Calculated properties

LaGd₂Mg₃Ir₂Pt (Amm2) by r2SCAN meta-GGA → electrons per atom (filled shells, La 5d) 2.5, band centre from the Fermi level (filled shells, La 5d) -2.56 eV, electrons per atom (filled shells, La 4f) 0.2, band centre from the Fermi level (filled shells, La 4f) -1.91 eV, electrons per atom (filled shells, Gd 5d) 2.3, band centre from the Fermi level (filled shells, Gd 5d) -2.54 eV
Tl₃MgCd₂F₉ (P3̄m1) by r2SCAN meta-GGA → electrons per atom (filled shells, F 2p) 5.7, band centre from the valence band top (filled shells, F 2p) -2.20 eV